| Crystal | Space group | Case | Theory | Remark | ΔE_f [eV] |
|---|---|---|---|---|---|
| NbGeTe₄ | - | neutral missing Ge atom in a sheet, 36-atom cell, μ_i = μ_i(pure element) | PET-OMat-S (machine-learned potential) | - | 0.6 |
| tetragonal Hf₃Zr₂VN₆ | P4mm, tetragonal | neutral missing vanadium atom, 48-atom cell, μ_i = μ_i(pure element) | PET-OMat-S (machine-learned potential) | not the ground state | 0.3 |